Simulation summary

Compound & Space group & System & Theory & Remark & E_surf [J m⁻²] \\
\hline
(10-10)-oriented Zr6VGa2 surface & P-62m & t_film = 13.0 Å & r2SCAN & - & 1.79 \\
(110)-oriented TiMo2Al surface & F-43m & t_film = 11.0 Å & vdW-DF-cx & doubtful: it includes the strain energy of another functional's geometry & 2.50 \\
(110)-oriented Ba2GaSn6 surface & Fm-3m & t_film = 14.4 Å & HSE06 & doubtful: it includes the strain energy of another functional's geometry & 0.34 \\
(001)-oriented AuSn4Sb surface & C2/c & t_film = 11.8 Å & r²SCAN-L & doubtful: it includes the strain energy of another functional's geometry & 0.37 \\
(11-20)-oriented Sc4C2SbTe surface & P-6m2 & t_film = 3.4 Å & TM & doubtful: it includes the strain energy of another functional's geometry & 1.13 \\
(100)-oriented KHBr2 surface & I4/mcm & t_film = 3.6 Å & PET-MAD-S 1.6 (machine-learned potential) & - & 0.16 \\
(100)-oriented BaPt4Si4 surface & I4/m & t_film = 4.2 Å & optPBE-vdW & doubtful: it includes the strain energy of another functional's geometry & 1.14 \\
(110)-oriented In8Sn3 surface & C2/m & t_film = 4.3 Å & HISS & doubtful: it includes the strain energy of another functional's geometry & 0.45 \\
(10-10)-oriented Sc4Ag2InAl surface & R-3m & t_film = 7.0 Å & HSE06 & doubtful: it includes the strain energy of another functional's geometry & 1.44 \\
(100)-oriented CaTiN2 surface & Pmmn & t_film = 7.2 Å & HSE06 & - & 1.26 \\
(11-20)-oriented CrCdO6I surface & P312 & t_film = 5.1 Å & r2SCAN & not the ground state & 0.57 \\
Mg3Au4Zn & P4/mmm & (110) surface, 4.6 Å film & HSE06 & doubtful: it includes the strain energy of another functional's geometry & 0.84 \\
(100)-oriented Ir3Rh surface & I4/mmm & t_film = 7.6 Å & BEEF-vdW & doubtful: it includes the strain energy of another functional's geometry & 2.83 \\
(100)-oriented ordered W0.75Mo0.25 surface & I4/mmm & t_film = 8.9 Å & HSE12s & doubtful: it includes the strain energy of another functional's geometry & 3.77 \\
(11-20)-oriented CsBr3 surface & R-3m & t_film = 16.0 Å & r2SCAN & - & 0.09 \\
Ba3Au4 & Immm & (100) surface, 10.9 Å film & r²SCAN+D3(BJ) & doubtful: it includes the strain energy of another functional's geometry & 0.84 \\